First-principles data

r2SCAN+rVV10 gives the band of the bend of OH bonded to Si (mixed with the antisymmetric Si-O stretch of OH bonded to Si; the 3rd highest in wavenumber of 3 such; one mode per cell) at the reacting site before the step O-H* + (O)2Hf(NEtMe)2* → (O)3Hf(NEtMe)* + HNEtMe (earlier: Hf(NEtMe)4 binds at O-H and loses NEtMe as HNEtMe, then the grafted group loses NEtMe as HNEtMe to another O-H) on a-SiO₂ surface at a coverage of 4.1 OH/nm² (slab model with a cell area of 1.5 nm²) (remark: not checked against measurements; one small patch, and a learned potential made the glass) an infrared band strength per cell for out-of-plane polarisation of 0.2 km/mol. rev-vdW-DF2 gives the band of the Ge-H stretch of GeH bonded to three Si (one mode per cell) at the reacting site after the step SnH4(g) → SnH3* + H* (at neighbouring atoms of two dimers in one row (bare Ge and bare Ge)) on clean Si(001)-2×1 (2.4 nm² cell) (remark: not checked against measurements; the product may have lower forms) an infrared band strength per cell for out-of-plane polarisation of 18 km/mol. r2SCAN+rVV10 gives the band of the Si-N stretch of NH2 bonded to Si (mixed with the motion of the slab's own bonds; 7 modes per cell) at the reacting site before the step N-H* + MoF6 → N-MoF5* + HF on β-Si₃N₄(0001) with NH₂ and NH coverages of 6.0 and 6.0 nm⁻² (slab model with a cell area of 1.5 nm²) (remark: not checked against measurements; other bonds also changed, which the equation doesn't show) an infrared band strength per cell for out-of-plane polarisation of 160 km/mol. DFT (PBEsol) gives the band of the bend of OH bonded to two Zn (the lower in wavenumber of 2 such; one mode per cell) at the reacting site before the step O-H* + O-AlCl2* → (O)2AlCl* + HCl (earlier: AlCl3 monomer binds at O-H and loses Cl as HCl) on a-InGaZnO₄ surface at a coverage of 6.9 OH/nm² (slab model with a cell area of 1.2 nm²) (remark: not checked against measurements; one small patch, and a learned potential made the glass; other bonds also changed, which the equation doesn't show; rough, from few k-points) an integrated IR absorption intensity per cell, summed over both in-plane polarisations of 95 km/mol.